Q: What does hybrid DFT (HSE06) give for wurtzite Al0.75Sc0.25N doped with 16.7% Gd on the cation sites (single-domain, fully relaxed Al28Sc12Gd8N48 supercell, one special quasi-random structure) (remark: the same calculation in r2SCAN+rVV10 missed its lab check)?
A: The piezoelectric constant d33 is 22.9 pm/V, the piezoelectric constant d31 is -9.0 pm/V, the piezoelectric constant d15 is -3.6 pm/V and the piezoelectric constant d33,f of a clamped film (along c) is 11.67 pm/V.

Q: What does r2SCAN+rVV10 give for polar orthorhombic (space group No. 29) ZrO2 co-substituted with Al (6.25% of cation sites) and Ga (6.25% of cation sites) plus compensating O-site vacancies (3.12% of O sites) (fully relaxed, one Zr28Al2Ga2O62 special quasirandom structure (SQS), single-domain, x_1 along the long axis and x_3 along P, with P referenced to fluorite) (remark: not checked against measurements; the polar phase is strongly distorted)?
A: The piezoelectric constant d33 is -2.0 pm/V, the piezoelectric constant d31 is 1.0 pm/V, the piezoelectric constant d32 is -3.7 pm/V, the piezoelectric constant d15 is -1.6 pm/V, the piezoelectric constant d24 is 13.7 pm/V and the piezoelectric constant d33,f of a clamped film (along c) is -3.25 pm/V.

Task: estimate the DFT (LDA) result for wurtzite GaN with Lu on 33.3% of the cation sites (stress-free, one quasi-random Ga32Lu16N48 cell, single domain) (remark: the same calculation in r2SCAN+rVV10 missed its lab check).
Answer: piezoelectric constant d33 14.6 pm/V, piezoelectric constant d31 -6.0 pm/V, piezoelectric constant d15 -4.3 pm/V and piezoelectric constant d33,f of a clamped film (along c) 7.92 pm/V

Task: estimate the DFT (r2SCAN) result for polar orthorhombic (Pca21) ZrO2 with Sc on 12.5% of the cation sites and Ta on 12.5% of the cation sites (stress-free, one quasi-random Zr24Sc4Ta4O64 cell, single domain, axis 1 the long one and 3 along the polarization as counted from fluorite) (remark: not checked against measurements).
Answer: piezoelectric constant d33 -1.9 pm/V, piezoelectric constant d31 -6.1 pm/V, piezoelectric constant d32 -2.7 pm/V, piezoelectric constant d15 -5.2 pm/V, piezoelectric constant d24 8.2 pm/V and piezoelectric constant d33,f of a clamped film (along c) -4.17 pm/V